1. solid W(NtBu)2(py)2Cl2, molecular crystal, space group Pna21, 4 formula units per primitive cell: rev-vdW-DF2 mean W-Cl bond length 2.425 Å, mean W-N bond length 2.095 Å, shortest intermolecular Cl-H contact 2.61 Å, shortest intermolecular C-H contact 2.70 Å, shortest intermolecular H-H contact 2.15 Å
2. amorphous indium gallium zinc oxide with an atomic ratio of In:Ga:Zn = 2:1:1, In atom (bonded to 5 O; 2.57 Å from the defect) at an O vacancy holding two H (charge +2; as one H on metal and a hydroxyl; the missing O was bonded to 3 In; nearest metals In at 1.9 Å, In at 2.1 Å, In at 2.3 Å, In at 3.1 Å and Ga at 3.3 Å): LAK on r2SCAN geometries (remark: such values missed their lab check, which had only other elements; a learned potential made the glass) quadrupole coupling C_Q of ¹¹⁵In 213 MHz
3. the gas-phase dissociative ionization e⁻ + InMe2(SiCl3) → InMe2 + SiCl3⁺ + 2 e⁻: r2SCAN-D4//ωB97X-D3(BJ) (remark: not checked against measurements) thermochemical threshold energy at 0 K 10.54 eV
4. amorphous indium gallium zinc oxide with an atomic ratio of In:Ga:Zn = 2:1:2, O atom (bonded to 3 In and 1 Zn; 3.97 Å from the defect) at interstitial H (charge +1; as a hydroxyl; nearest metals Zn at 2.4 Å, Zn at 2.5 Å, In at 2.8 Å, Ga at 3.0 Å and In at 3.1 Å): DFT-r2SCAN (remark: not checked against measurements; a learned potential made the glass; without the cell's charged background, about 0.2 eV higher per unit of positive charge; with the core hole its sign may differ) initial-state O 1s binding-energy shift (relative to its element's mean in the defect-free film) 0.11 eV, initial-state O 1s binding-energy shift (relative to the same atom without the defect) 0.08 eV
5. SiO2 on 4H-SiC(0001) and (000-1) (model 2), mean line of the regular Si atoms inside the amorphous SiO2 in a stack: HSE06 ΔSCF (remark: one small model of the interface; includes this model's interface dipole) core-level Si 2p binding energy (from the valence band maximum of 4H-SiC, calibrated to one measured line) 101.86 eV
6. Rh (space group Fm-3m), in shear on (111) along [11-2], other stresses relaxed: DFT-r2SCAN distance between the Rh-Rh neighbours that the load stretches most (at 14% shear strain) 2.889 Å, distance between the Rh-Rh neighbours that the load stretches most (at 17.5% shear strain) 2.951 Å
7. OH-terminated amorphous SiO2 (4.1 OH nm⁻²), gain peak (mostly the O-H stretch of hydrogen-bonded OH bonded to Si; the higher in wavenumber of 2 such) in the infrared difference spectrum (after less before, reacting groups only, field normal to the surface, 20 cm-1 line width) of the step O-H* + SiMe3(NMe2) → O-SiMe2(NMe2)* + CH4, cell area 1.5 nm²: r2SCAN+rVV10 (remark: not checked against measurements; one small patch, and a learned potential made the glass; noisy force constants; the product may have lower forms) infrared intensity gained (per cell, as that of one line of the same height) 14 km/mol
8. single gas-phase pair of neutral Al and Ru atoms, putative electronic ground state: scalar-relativistic r2SCAN energy of the next electron configuration found above the lowest (0.2 Å apart) 0.67 eV, energy of the next electron configuration found above the lowest (0.25 Å apart) 0.71 eV, energy of the next electron configuration found above the lowest (0.3 Å apart) 0.69 eV, energy of the next electron configuration found above the lowest (0.35 Å apart) 0.60 eV, energy of the next electron configuration found above the lowest (0.4 Å apart) 0.43 eV, energy of the next electron configuration found above the lowest (0.6 Å apart) 0.07 eV